DFT results

crystal & space group & theory & sizes of the largest moments within atomic spheres (Mo) [μB] \\
\hline
KCd$_2$MoF$_8$ & P2/m, no. 10 & HSE06 hybrid DFT & 1.75 \\